Computed values

the gas-phase dissociative ionization e⁻ + Zr(NCO)(NMe2)3 → Zr(NMe2)3 + NCO⁺ + 2 e⁻ / PBE0-D3(BJ)//ωB97X-D3(BJ) (remark: not checked against measurements) / thermodynamic threshold (T = 0 K): 17.10 eV